* Au₃Ca₂InZn₄ in P4̄m2: DFT-r2SCAN states at Fermi level with spin-orbit coupling 0.46 per eV per atom
* AlBaRbTe₃ in Cmcm: r²SCAN+rVV10 field gradient Vzz (Rb) -1.08 ×10²¹ V/m², field gradient's asymmetry (Rb) 0.52, quadrupole coupling size (Rb) 3.50 MHz, highest NQR line (Rb) 1.83 MHz, field gradient Vzz (Ba) -6.27 ×10²¹ V/m², field gradient's asymmetry (Ba) 0.97
* Ag₂BiS₄Y in P2/m: DFT-r2SCAN mean Bader basin volume (Ag) 19.0 Å³, mean Bader basin volume (Y) 14.5 Å³, mean Bader basin volume (Bi) 21.2 Å³, mean Bader basin volume (S) 25.3 Å³
* CFeSr in P4/nmm: r²SCAN+rVV10 resistivity times mean free path along worst axis 247 ×10⁻¹⁶ Ω m²
* MoCr2Ge in P42/mmc: DFT-r2SCAN volume 13.9 Å³ per atom
* C₄₁H₃₅FeNP₂ in P1: r²SCAN with spin–orbit coupling r2SCAN gap with the coupling 2.41 eV
* ordered Zr₀.₅Ti₀.₅Mn in P4/mmm: DFT-r2SCAN mean Bader basin volume (Zr) 17.2 Å³, mean Bader basin volume (Ti) 11.9 Å³, mean Bader basin volume (Mn) 19.2 Å³
* BrO₃Rb in R3m: r²SCAN shifted to the HSE06 gap refractive index at 589 nm (across c) 1.84, refractive index at 589 nm (along c) 1.61
* C₂₀H₂₄N₈O₆S₆ in P1̄: r²SCAN with spin–orbit coupling r2SCAN gap with the coupling 0.37 eV
* Ba₃OP₂ in Pbam: r²SCAN+rVV10 distance to the next valence band 0.17 eV
* Ba₂CaRhSr in P4/mmm: DFT-r2SCAN shear modulus 11.4 GPa, Young's modulus 28.7 GPa, Poisson ratio 0.26, density 3.83 g/cm³, hydrostatic bulk modulus 19.8 GPa, universal anisotropy index 0.02
* Pt6CuZn10 in P-31m: DFT-r2SCAN interband ε2 (0.5 eV) 153, interband ε2 (0.75 eV) 64, interband ε2 (1 eV) 46, interband ε2 (1.25 eV) 26, interband ε2 (1.5 eV) 16, interband ε2 (2 eV) 9.2
* Au14InSn in P4/mmm: DFT-r2SCAN states at the Fermi level 0.27 per eV per atom
* NbRb₂S₃ in P1̄: r²SCAN+rVV10 electron density of states mass 2.5 m_e, effective density of conduction states at 300 K 1e+20 per cm³, distance to the next conduction band 0.40 eV, hole mass 5.5 m_e, hole density of states mass 7.5 m_e, effective density of valence states at 300 K 5.2e+20 per cm³
* GaGeSr in P3m1: DFT-r2SCAN volume 25.0 Å³ per atom
* ScIrGa2 in Cmcm: DFT-r2SCAN reflectance (450 nm) 47 %, reflectance (550 nm) 50 %, reflectance (633 nm) 58 %, reflectance (650 nm) 59 %